First-principles data

compound	symmetry	case	method	remark	result
AlPt	P213, #198	free-standing 3.9 nm thick (100) film, 32 atomic layers, both surfaces Al/Pt-terminated and cut 0.92 Å above the next Al/Pt plane, T = 300 K, transport along the higher-conductivity in-plane <100> direction	PBEsol on rescaled r²SCAN geometries	not checked against measurements	ballistic conductance per width G/W at -0.2 eV relative to the Fermi level 15.3 G₀/nm; ballistic conductance per width G/W at -0.1 eV relative to the Fermi level 11.1 G₀/nm; ballistic conductance per width G/W at +0.1 eV relative to the Fermi level 8.93 G₀/nm; ballistic conductance per width G/W at +0.2 eV relative to the Fermi level 9.61 G₀/nm
first saddle point on the reaction path for Si–O bond breaking by water with H3PO4 assistance in the water-solvated SiO2 model cluster SiF3-OSiF3	-	3 further explicit waters, etchant at 1 mol/L, associative path; at this point: Si-O forms	ωB97M-V/SMD//B3LYP-D4	-	Si-O Wiberg bond order (bond to the leaving group) 0.72; intrinsic atomic orbital partial charge on the central silicon atom 2.15 e; intrinsic atomic orbital (IAO) charge of the departing oxygen -1.01 e; Si-O Wiberg bond order (forming bond) 0.04
a shorted capacitor of polar (Pca21) Hf0.5Zr0.5O2 (001) between Ti-ended TiN(111) electrodes	-	8 cation planes thick, ordered alloy, rock-salt TiN strained to fit the film, abrupt single-domain model, polarization counted from cubic fluorite, with Al in place of the metal of the electrode's first plane at its top interface, polarized toward the top interface	TASK on r²SCAN+rVV10 geometries	the same calculation in HSE06 missed its lab check; electrons in the film probably pin an interface's barrier; the film became distorted at an interface	electron barrier height for polarization directed away from the interface 1.18 eV; electron barrier height for polarization directed toward the interface 0.38 eV; hole barrier Φh at the interface with negative bound polarization charge 4.15 eV; p-type SBH (polarization into the interface) 4.95 eV
β-trisilicon tetranitride	-	O–vacancy complex (O(N)–V(N)), at N sites with 3 Si neighbors (average 1.73 Å) and 3 Si neighbors (average 1.74 Å), spin moment 0 μB in the +2 charge state and 1 μB in the +1 charge state, with the +2 charge state in a metastable structure	DD-r²SCAN	one charge is never the lowest (negative U); the pair isn't bound at some charges; such values missed their lab check	PL FWHM (0 K, electron capture, initial charge +2) 0.57 eV; spectral width of the emission at T = 0 K (h⁺ capture, initial q = +1) 0.53 eV
protonolysis reaction MoO2Cl2(g) + HBr(g) → MoO2BrCl(g) + HCl(g)	-	-	ωB97M-V//ωB97X-D3(BJ)	-	Eckart tunneling correction factor for the highest transition state at 100 °C 1.2; Eckart tunneling correction factor for the highest transition state at 200 °C 1.1; Eckart tunneling correction factor for the highest transition state at 300 °C 1.1; Eckart tunneling correction factor for the highest transition state at 400 °C 1.1
V2N (divanadium nitride)	P-31m, #162	B interstitial defect (B(i)), lowest-energy site, B coordinated by 6 V and 1 N, host N atoms relaxed off their lattice sites, B supplied by B2H6 releasing H2	r2SCAN	not checked against measurements; the lowest interstitial has a host atom off its site, which may take a high barrier to reach; in the undisturbed crystal it would dissolve less, bind to vacancies more strongly and perhaps move faster	dissolution energy neglecting zero-point vibrations 0.75 eV; dissolution energy including zero-point vibrational energy 0.44 eV
α-cristobalite SiO2(101) with 2.4 OSiMe3 and 2.4 OH per nm²	-	S atom (in a molecule with no bond to the surface; bonded to 3 O and C) of intact adsorbed MeSO3H, coverage 0.61 per nm²	PBEsol ΔSCF on r²SCAN+rVV10 geometries	not checked against measurements; one of several forms of this termination	EB(S 2p3/2) − EB(S 2p3/2, S bonded to 3 O and C in gas-phase MeSO3H) -1.21 eV
reaction Rh(cod)(Cp)* → Rh(cyclo[CCHCHCHCH])(cod)* + H* on Rh(211) precovered with 7.9 O per nm²	-	1.78 nm² cell, cod: 1,5-cyclooctadiene	harmonic transition-state theory on r²SCAN+rVV10//rev-vdW-DF2	the same calculation in rev-vdW-DF2 missed its lab check on clean surfaces' barriers; the surface itself rearranges; the layer rearranges into a higher form than its reference, and a lower one may exist; an adsorbate's ring lies on the surface, and has nearly left its metal; the slab's lower magnetic state isn't used; may be too fast, as any rise to the separated fragments isn't counted	log10(kf/s⁻¹) at 200 °C 3.6; log10(kf/s⁻¹) at 300 °C 5.5; log10(kf/s⁻¹) at 400 °C 6.8
SH/H-terminated Ge(100)-(2×1) (one of each per dimer, all SH on the same side of the dimer row)	-	band of the rock of CH3 bonded to N (mixed with the antisymmetric N-C stretch of CH3 bonded to N; the 3rd highest in wavenumber of 3 such; 6 modes per cell) at the reacting site after the step S-H* + Hf(NMe2)4 → S-Hf(NMe2)3* + HNMe2, supercell cross-section 1.3 nm²	r²SCAN+rVV10	the product may have lower forms	ω_harm (intensity-weighted mean) 1084 cm⁻¹; harmonic wavenumber after deuteration (H → D) 833 cm⁻¹
GaSb (F-43m) with S on 3.12% of the Sb sites (5.5×10²⁰ cm⁻³)	-	periodic array of neutral dopants, at the undoped r2SCAN+rVV10 lattice, no spin-orbit coupling	r2SCAN	not checked against measurements	calculated undoped band-gap energy Eg0 0.506 eV
amorphous In-Ga-Zn oxide (In:Ga:Zn = 1:1:2)	-	Zn atom (bonded to 5 O; to 4 O without the defect; 2.41 Å from the defect) at interstitial H (charge +1; as a hydroxyl; nearest metals Zn at 2.4 Å, Zn at 2.4 Å, Zn at 2.5 Å, In at 2.7 Å and Zn at 2.8 Å)	r2SCAN	not checked against measurements; a learned potential made the glass; includes a lasting rearrangement of the glass; without the cell's charged background, about 0.2 eV higher per unit of positive charge; with the core hole its sign may differ	initial-state Zn 1s core-level binding energy shift relative to the Zn average in the defect-free film -0.25 eV; initial-state ΔBE(Zn 1s) vs. the same atom without the defect -0.15 eV
rutile SnO2	P42/mnm	Mn on Sn's site, charge 0, spin 3/2, about D2h symmetry, nucleus: O with 3 Sn at 2.06 to 2.08 Å, 4.62 Å from the atom with the most spin, mean of 2 alike	PBEsol on HSE06 geometries	-	¹⁷O Fermi contact term 0.28 MHz; ¹⁷O anisotropic hfi parameter (A∥ − a)/2 0.23 MHz; ¹⁷O quadrupolar coupling constant CQ 6.71 MHz; atomic spin population (Voronoi partitioning) -0.003 electrons
AlH3(N(CH3)3) adsorbed on Al/Sc-terminated Al3Sc(111) precovered with 2.5 (MeCp) per nm²	-	cell cross-section 2.03 nm^2	rev-vdW-DF2	the surface itself rearranges; the layer rearranges into a higher form than its reference, and a lower one may exist; it may split as it lands; may include a further rebuilding of the surface	shortest Al–Sc bond length between adsorbate and surface 3.12 angstrom; shortest H–Sc bond length between adsorbate and surface 2.01 angstrom; Al-N bond length of the adsorbed species 2.11 angstrom; C-N bond length of the adsorbed species 1.48 angstrom; max. Al-H bond length (adsorbate) 1.65 angstrom
single In atom adsorbed at a close-packed step of Ag(100)	-	-	transition-state theory on RPBE with r²SCAN+rVV10's prefactor	the same calculation in r2SCAN+rVV10 missed its lab check on barriers; only a scale, as the barrier is under 3 kT	Γ_edge per path for hops along the step foot at 400 °C 1.3e+11 s⁻¹
Cu (copper)	Fm-3m, #225	cleavage through a sheet of Ag on Cu sites in the (111) plane, Ag areal density 18.09 nm⁻², i.e. 1 per 2D primitive cell, uncharged cell, interlayer spacing 2.06 Å at the cut	PBEsol on rescaled r²SCAN geometries	not checked against measurements	Griffith work of fracture after relaxation (both fracture surfaces together) 2.31 J m⁻²
TiSi2 (titanium disilicide)	Cmcm, #63	C49 structure with a < c < b, stretched along [001] under uniaxial stress	PBEsol	the same calculation in r2SCAN missed its lab check; in r2SCAN an instability sets in before the peak	ideal tensile strength σ_ideal at the first Cauchy stress maximum 26.1 GPa